First-principles data

When Co7Ge3 (C2/m) is calculated with DFT (PBEsol), the E_f is -0.1 eV/atom. We ran DFT-LDA on Ba2CaB2S6 (C2/m) (remark: doubtful: it includes the strain energy of another functional's geometry) and found that its E_f is -1.5 eV/atom. We ran r2SCAN meta-GGA on BaGaGePbPt (Aem2) and found that its E_f is -0.7 eV/atom. When Al2BaNb2O10Sr (C2) is calculated with SevenNet-0 (machine-learned potential), the E_f is -2.9 eV/atom. We ran r2SCAN meta-GGA on ScTe (P4/nmm) and found that its E_f is -1.3 eV/atom. We ran DFT-LDA on As2Ni7Te (I4/mmm) (remark: doubtful: it includes the strain energy of another functional's geometry) and found that its E_f is -0.1 eV/atom. When In4GaB3Sb8 (P3m1) is calculated with r2SCAN-L, the E_f is 0.2 eV/atom. We ran r2SCAN+SOC on Au4NbTa2Zr3 (Amm2) (remark: doubtful: it includes the strain energy of another functional's geometry) and found that its E_f is -0.4 eV/atom.